Q: What does Boltzmann equation in PET-OMAD (on a structure that the potential relaxed and DFT didn't) give for hafnium diselenide (R$\bar{3}$m) (temperature: 300)?
A: The mean LTC at 300 K (phonon Boltzmann equation, machine-learned force field) is 6.30 W/mK, the lattice thermal conductivity along the most conductive direction at 300 K from the Boltzmann transport equation with a machine-learned potential is 9.10 W/mK, the Boltzmann-transport lattice thermal conductivity κ$_l$ along the poorest-conducting direction at 300 K from a machine-learned force field is 0.80 W/mK, the anisotropy factor κ$_{lat}$(max)/κ$_{lat}$(min) at T = 300 K from the BTE with MLIP force constants is 11.22, the κ$_L$,avg (300 K, isotopically pure, BTE, MLIP) is 6.40 W/mK and the mean ratio of phonon linewidth to phonon frequency at 300 K from the Boltzmann equation with MLIP force constants is 3.5 %.

Q: What does Boltzmann equation in PET-MAD, on a structure that the potential relaxed and DFT didn't give for BaO$_5$Te$_2$ (P2$_1$2$_1$2$_1$) (temperature: 300)?
A: The mean LTC at 300 K (phonon Boltzmann equation, machine-learned force field) is 0.74 W/mK, the lattice thermal conductivity along the most conductive direction at 300 K from the Boltzmann transport equation with a machine-learned potential is 0.89 W/mK, the Boltzmann-transport lattice thermal conductivity κ$_l$ along the poorest-conducting direction at 300 K from a machine-learned force field is 0.52 W/mK, the anisotropy factor κ$_{lat}$(max)/κ$_{lat}$(min) at T = 300 K from the BTE with MLIP force constants is 1.71, the κ$_L$,avg (300 K, isotopically pure, BTE, MLIP) is 0.74 W/mK and the mean ratio of phonon linewidth to phonon frequency at 300 K from the Boltzmann equation with MLIP force constants is 5.2 %.

Task: estimate the Boltzmann equation in PET-MAD, on a structure that the potential relaxed and DFT didn't result for O$_8$Pt$_3$Zn$_2$ (C2/m) (temperature: 300).
Answer: mean LTC at 300 K (phonon Boltzmann equation, machine-learned force field) 31.08 W/mK, lattice thermal conductivity along the most conductive direction at 300 K from the Boltzmann transport equation with a machine-learned potential 44.68 W/mK, Boltzmann-transport lattice thermal conductivity κ$_l$ along the poorest-conducting direction at 300 K from a machine-learned force field 8.59 W/mK, anisotropy factor κ$_{lat}$(max)/κ$_{lat}$(min) at T = 300 K from the BTE with MLIP force constants 5.20, κ$_L$,avg (300 K, isotopically pure, BTE, MLIP) 31.70 W/mK and mean ratio of phonon linewidth to phonon frequency at 300 K from the Boltzmann equation with MLIP force constants 0.8 %

Task: estimate the Boltzmann equation in PET-MAD, on a structure that the potential relaxed and DFT didn't result for distrontium germanide (Fm$\bar{3}$m) (temperature: 300).
Answer: mean LTC at 300 K (phonon Boltzmann equation, machine-learned force field) 4.43 W/mK, lattice thermal conductivity along the most conductive direction at 300 K from the Boltzmann transport equation with a machine-learned potential 4.43 W/mK, Boltzmann-transport lattice thermal conductivity κ$_l$ along the poorest-conducting direction at 300 K from a machine-learned force field 4.43 W/mK, anisotropy factor κ$_{lat}$(max)/κ$_{lat}$(min) at T = 300 K from the BTE with MLIP force constants 1.00, κ$_L$,avg (300 K, isotopically pure, BTE, MLIP) 4.48 W/mK and mean ratio of phonon linewidth to phonon frequency at 300 K from the Boltzmann equation with MLIP force constants 2.5 %